DFT results

[rev-vdW-DF2] MgPd₃In₃ [R-3m], Pb atom occupying an In lattice site, 1 out of 12: density of states within about 0.4 eV of the Fermi level = 0.413 states/eV per atom
[r²SCAN] MgRh₄Al₃ [P4/mmm], neutral Rh-on-Al antisite defect (site 2 of 3), supercell of 32 atoms: density of states within about 0.4 eV of the Fermi level = 0.319 states/eV per atom
[GGA-PBEsol] CsBC2F8 [P21/m], (010) surface, 7.5 Å film: calculated band gap = 6.1 eV
[r²SCAN] RuRh₃ [P4/mmm]: density of states within about 0.2 eV of the Fermi level = 1.168 states/eV per atom, mean Fermi velocity = 5.065 10⁵ m/s
[LDA] Tl₂Sn₂S₃ [C2/c], In atom occupying a Sn lattice site, 1 out of 8: net spin moment of the cell = 1 μB, largest spin moment on one atom = 0.414 μB
[r²SCAN] Co₂AgCu [R3m], (11-20) surface, thickness t = 7.8 Å: mean distance to the nearest neighbour = 2.420 Å, distance between the film's outermost nuclei = 7.293 Å, shortest distance between two atoms = 2.275 Å
[MACE-MPA-0 (machine-learned potential)] Zn₄SiGe₃O₁₂ [Cm] (remark: doubtful: it relaxed to a cell whose proportions differ from the given one's by over 8%): formation energy = -1.9 eV per atom
[r2SCAN-L] Ca6AuSb2, (10-10) film, about 14 Å thick (on the ordered crystal's own axes), with Ba for the outermost Ca: calculated band gap = 0.0 eV
[PBEsol+DMFT] Rh2PdAl3 [P4/mmm], Au substituting for Pd, 1 in 4: largest lasting moment of a d shell in the paramagnet = 0.043 μB, largest instantaneous moment of a d shell = 1.113 μB
[r²SCAN] Ru₂Co₃Ni [Pm], neutral vacancy on the Ru sublattice (site 2 of 4), supercell of 36 atoms: mean outward shift of the defect site's first shell of neighbours = -0.038 Å, largest shift of a host atom = 0.073 Å
[r²SCAN] V [Pm-3n], (001) surface, thickness t = 11.2 Å: work function = 4.3 eV; vs observed: V (Im-3m): work function 4.1 eV (W0 in W = W0 + alpha T, extrapolated to 0 K, thermionic emission)
[MS-B86bl] TiSn₂S₂SeTe₃ [P1]: density of states within about 0.4 eV of the Fermi level = 0.424 states/eV per atom
[r²SCAN] AgGa₂Al₃ [C2/m], (010) surface, thickness t = 4.3 Å: surface energy = 0.8 J/m²
[r²SCAN] Ca₃Mg₂Al₇ [C2/m] (remark: doubtful: it includes the strain energy of another functional's geometry): formation energy = -0.3 eV per atom
[HSE06] Pb₈Te₇Se [Fmm2] (remark: doubtful: it includes the strain energy of another functional's geometry): energy of mixing from PbTe and PbSe in the Cmcm structure = 5.830 meV/atom
[r²SCAN] Ga₅AlAs₂Sb₄ [Pmm2], Bi atom occupying a Sb lattice site (site 4 of 4), 1 out of 8: lattice constant a = 4.252 Å, lattice constant b = 4.253 Å, lattice constant c = 17.95 Å, mean distance from the doped site to its 4 nearest neighbours = 2.698 Å, change in volume per atom = 0.797 %